DFT results

Calculations on MgHfZr2N (P4/mmm) with r²SCAN yield a formation energy of -0.8 eV per atom.